Calculated properties

* anhydrous copper nitroprusside (CuFeC5N6O), ε_biax = +2.4% in the (001) plane: r2SCAN magnetization M 0.07 Bohr magnetons per atom
* RhPtYLa [Amm2]: HSEsol volume per atom 22.2 Å³ per atom
* AuCuLu10 [I4/mmm], +2.4% strain along the [001] axis, no transverse cell relaxation: PBEsol frequency of the lowest Γ-point optical mode (negative values denote imaginary frequencies) 41.56 1/cm
* rock salt lead monoselenide, [111] axis strained uniaxially by -2.4%: HSE06 frequency of the lowest Γ-point optical mode (negative values denote imaginary frequencies) 24.54 1/cm
* Zn2SrCs2Se3S [Cm]: r2SCAN calculated Eg 2.33 eV
* tantalum diarsenide (TaAs2) [P6422]: r2SCAN volume per atom 16.7 Å³ per atom
* CoNiSe2 [R-3m]: SCAN magnetization M 0.20 Bohr magnetons per atom
* SnCu2Cl6 [R3], ε_biax = +3% in the (0001) plane: r²SCAN+D3(BJ) volume per atom 23.9 Å³ per atom
* Be2PdO4 [Cmmm]: r²SCAN+D3(BJ) conduction-band effective mass 0.65 m₀
* BaSrO8 [C2]: r2SCAN average DOS within approximately ±0.4 eV of the Fermi level 1.028 states/eV per atom, highest phonon frequency at q = 0 for the cell used in the calculation 1233 1/cm, mixing enthalpy with respect to C2/c BaO4 and C2/c SrO4 11.21 meV/atom
* Zn5S3Te2 [C2], [010] axis strained uniaxially by +1.5%: HSE06 frequency of the lowest Γ-point optical mode (negative values denote imaginary frequencies) 75.14 1/cm
* Ga2IrRu [P4/mmm]: HSE06 (remark: doubtful: it includes the strain energy of another functional's geometry) heat of formation -0.60 eV per atom
* ZnHgMgSe3 [Pmm2]: r2SCAN volume per atom 26.1 Å³ per atom
* AlZrIn6 [P4/mmm]: LDA average DOS within approximately ±0.2 eV of the Fermi level 0.365 states/eV per atom
* Bi2CaBa4O2 [P4/mmm]: MACE-MPA-0 (machine-learned potential) volume per atom 33.9 Å³ per atom
* LaSb2O4Br [P4/mmm]: r²SCAN+D3(BJ) frequency of the lowest Γ-point optical mode (negative values denote imaginary frequencies) 41.18 1/cm, mean electronic dielectric constant ε∞ 6.242, mean long-wavelength refractive index 2.498
* AlGa2Sb3 [C222]: r2SCAN frequency of the lowest Γ-point optical mode (negative values denote imaginary frequencies) 58.15 1/cm, average lattice thermal conductivity at 300 K 36.62 W/m·K, direction-averaged lattice contribution to the thermal conductivity at 300 K with every element isotopically pure 37.33 W/m·K
* InSr2NaI5Br [P1]: MACE-MPA-0 (machine-learned potential) heat of formation -1.57 eV per atom
* magnesium germanium diphosphide (MgGeP2) [P-4m2]: HSE06 calculated Eg 1.04 eV [observed: MgGeP2 (sphalerite, F-43m): band gap 2.0 eV]
* NbNi2Si3 [P-4m2], on the lattice of VNi2Si3: HSE06 (remark: without LO-TO splitting) highest-frequency Γ mode without LO–TO splitting 420 1/cm
* ZnSnPb2Se4 [Pm]: PBEsol frequency of the lowest Γ-point optical mode (negative values denote imaginary frequencies) 16.16 1/cm
* B2 CoAl [Pm-3m], +2% biaxial strain in the (111) plane: MACE-MPA-0 (machine-learned potential) frequency of the lowest Γ-point optical mode (negative values denote imaginary frequencies) 253.8 1/cm
* AgWHf2 [P4/mmm]: HSE06 volume per atom 19.3 Å³ per atom
* chalcopyrite ZnGeSb2, ε_biax = +3% in the (001) plane: PBEsol (remark: without LO-TO splitting) highest-frequency Γ mode without LO–TO splitting 216 1/cm
* Zr2Hf2CN3 [Pmm2]: HSE06 average DOS within approximately ±0.2 eV of the Fermi level 0.251 states/eV per atom
* Hf4IrAu [P4/mmm]: HSE06 bulk modulus B 152 GPa
* VN2S6 [R3]: vdW-DF-cx calculated Eg 0.00 eV
* ZnAgCd2 [Pm]: PBEsol longitudinal acoustic velocity (polycrystalline average) 3.345 km s⁻¹, transverse wave speed cT in a polycrystalline solid 1.307 km s⁻¹, ΘD (elastic) 168.7 K
* GaAlPt4Sc6 [C2/m]: SOGGA volume per atom 18.3 Å³ per atom
* Mg2Cd2ZnSe5 [Imm2]: vdW-DF3-opt2 mh* (harmonic average over directions) 0.666 m₀
* Sn3La6O2 [I4/mmm]: r2SCAN cell length a 4.926 Å, c 26.54 Å, density 6.300 g/cm^3, mean nearest-neighbour distance 2.723 Å
* Cu3Rh2 [R-3m], ε_biax = +1.5% in the (0001) plane: PBEsol (remark: without LO-TO splitting) highest-frequency Γ mode without LO–TO splitting 259 1/cm